Simulation summary

When the (103) surface plane of Li₃MgNiO₂F₃ in P2/m is calculated with r2SCAN, the surface energy γ is 0.65 J m-2.
When the (112) surface plane of AlTi₃V₂N₃ in P4/mmm is calculated with r2SCAN, the surface energy γ is 2.00 J m-2.
When the (110) surface of Ga2SbAs in Pmn21 is calculated with r2SCAN+rVV10, the surface energy γ is 0.86 J m-2.
We ran r2SCAN on the (201) surface of Hf2Mo2C3 in C2/m and found that its surface energy γ is 2.34 J m-2.
We ran r2SCAN on the (10-10) surface plane of K₃BaMn₆Ga₂As₈ in P-3m1 and found that its surface energy γ is 0.54 J m-2.
We ran r2SCAN on the (001) surface of Cs2MgTiSi2 in P-4m2 and found that its surface energy γ is 0.06 J m-2.
When the (01-11) surface plane of anti-La2O3-type Mg₃Sb₂ is calculated with r2SCAN, the surface energy γ is 0.41 J m-2.
When the (11-1) surface of Sb2Br5Cl in P1 is calculated with r2SCAN+rVV10, the surface energy γ is 0.12 J m-2.
We ran r2SCAN+rVV10 on the (100) surface plane of Bi₂Br₅Cl in Pm and found that its surface energy γ is 0.20 J m-2.
We ran r2SCAN on the (10-14) surface plane of MgZrN₂ in R-3m and found that its surface energy γ is 1.27 J m-2.
When the (10-10) surface plane of Cs₄Zn₇Sn₆Sb₁₀ in R3c is calculated with r2SCAN (remark: may be polar), the surface energy γ is 0.41 J m-2.
We ran r2SCAN on the (11-1) surface plane of Ni₅PdS₄ in C2 (no spin) and found that its surface energy γ is 0.73 J m-2.